Calculated properties

When trigonal RaMgSbH [P3m1] is calculated with r²SCAN, the formation energy from the elements is -0.85 eV per atom.

We ran LDA on monoclinic silver indium antimonide Ag₈In₂Sb [C2/m] (remark: doubtful: it includes the strain energy of another functional's geometry) and found that its formation energy from the elements is 0.10 eV per atom.